Cr3B5 (P-62m) / r²SCAN, with faces that a learned potential relaxed and DFT didn't / formation energy of a 5 nm particle, from slabs that a learned potential relaxed and DFT didn't: -0.129 eV per atom
LaPt4In (F-43m), face: (1 0 0) / r²SCAN, with faces that a learned potential relaxed and DFT didn't / formation energy of a 5 nm particle, from slabs that a learned potential relaxed and DFT didn't: -0.637 eV per atom
Ta₈SbSe (Pmm2) / r²SCAN, with faces that a learned potential relaxed and DFT didn't / formation energy of a 5 nm particle, from slabs that a learned potential relaxed and DFT didn't: 0.182 eV per atom
Pr₂AlO₃N (I4mm) / r²SCAN, with faces that a learned potential relaxed and DFT didn't / formation energy of a 5 nm particle, from slabs that a learned potential relaxed and DFT didn't: -2.814 eV per atom
Bi₆Nb₅Se₁₆ (Cm) / r²SCAN+rVV10, with faces that a learned potential relaxed and DFT didn't / formation energy of a 5 nm particle, from slabs that a learned potential relaxed and DFT didn't: -0.566 eV per atom
NaN₄ (I4₁/amd), face: (0 0 1) / r²SCAN+rVV10, with faces that a learned potential relaxed and DFT didn't / formation energy of a 5 nm particle, from slabs that a learned potential relaxed and DFT didn't: -0.107 eV per atom
La₅Ni₃Ga₂Si₃BrF (R3m) / r²SCAN+rVV10, with faces that a learned potential relaxed and DFT didn't / formation energy of a 5 nm particle, from slabs that a learned potential relaxed and DFT didn't: -1.052 eV per atom
FeB (Pnma) / PBEsol, with faces that a learned potential relaxed and DFT didn't / formation energy of a 5 nm particle, from slabs that a learned potential relaxed and DFT didn't: -0.266 eV per atom
Sr₃B₃N₄SCl (Cmc2₁) / r²SCAN+rVV10, with faces that a learned potential relaxed and DFT didn't / formation energy of a 5 nm particle, from slabs that a learned potential relaxed and DFT didn't: -1.512 eV per atom
CaNiO₃ (P6₃22) / r²SCAN, with faces that a learned potential relaxed and DFT didn't / formation energy of a 5 nm particle, from slabs that a learned potential relaxed and DFT didn't: -1.809 eV per atom
Mn₈Fe₆Si₄Bi₅ (Cmmm) / r²SCAN, with faces that a learned potential relaxed and DFT didn't / formation energy of a 5 nm particle, from slabs that a learned potential relaxed and DFT didn't: 0.156 eV per atom
BaMgTaN₃ (Cmcm) / r²SCAN, with faces that a learned potential relaxed and DFT didn't / formation energy of a 5 nm particle, from slabs that a learned potential relaxed and DFT didn't: -1.148 eV per atom